Q: What does r²SCAN+D3(BJ)-ATM give for ordered Zn$_{0.75}$Cd$_{0.25}$Se$_{0.25}$S$_{0.5}$Te$_{0.25}$ (Cm, no. 8)?
A: The mixing enthalpy with respect to Cm Zn$_{4}$SeS$_{2}$Te and Cm Cd$_{4}$SeS$_{2}$Te is -15.97 meV/atom.